Simulation summary

## OH-functionalized amorphous InGaZnO$_{4}$ (6.9 groups/nm²), reaction O-H* + SnMe4 → O-SnMe3* + CH4 (first ligand exchange), calculated in a cell of 1.16 square nanometers
rev-vdW-DF2//r2SCAN+rVV10 results
remark: not checked against measurements; one patch of a glass that a learned potential made
initial-state adsorption energy ΔE$_{ads}$ (negative if energetically favourable): -0.59 eV
energy of the separated products relative to the separated reactants: -1.25 eV
energy of the adsorbed products relative to the separated reactants, prior to desorption: -1.24 eV
energy required to desorb the gaseous product: -0.01 eV